Calculated properties

HSE06 on r2SCAN+rVV10 geometries predicts that P-3m1 HfS$_2$ doped with 1.7×10^21 cm^-3 Nb on Hf sites (11.1% substitution) (ordered uncharged dopants in a bulk layered crystal, r2SCAN+rVV10-optimized lattice of the undoped material, spin-orbit effects ignored) (remark: not checked against measurements; its carriers are neither clearly free nor bound) has a computed mean energy of the second-lowest majority-spin impurity band in the gap (above the valence band edge) of 1.36 eV, a computed bottom of the second-lowest majority-spin impurity band in the gap (above the valence band edge) of 1.00 eV, a computed top of the second-lowest majority-spin impurity band in the gap (above the valence band edge) of 1.51 eV, a filling of the second-lowest majority-spin impurity band in the gap of 25 %, a share on Nb of the second-lowest majority-spin impurity band in the gap of 63 % and a share on Nb's neighbors of the second-lowest majority-spin impurity band in the gap of 19 %.

r²SCAN predicts that MgZnO2 (Pmc21) with W on 6.25% of the Mg sites (1.3×10²¹ cm⁻³) (ordered alloy, periodic array of neutral dopants, at the undoped r2SCAN lattice, site symmetry m, no spin-orbit coupling) (remark: not checked against measurements; another form is close in energy, and other methods may prefer it) has a computed mean energy of the second-lowest majority-spin impurity band in the gap (above the valence band edge) of 2.65 eV, a computed bottom of the second-lowest majority-spin impurity band in the gap (above the valence band edge) of 2.65 eV, a computed top of the second-lowest majority-spin impurity band in the gap (above the valence band edge) of 2.66 eV, a filling of the second-lowest majority-spin impurity band in the gap of 100 %, a share on W of the second-lowest majority-spin impurity band in the gap of 69 % and a share on W's neighbors of the second-lowest majority-spin impurity band in the gap of 22 %.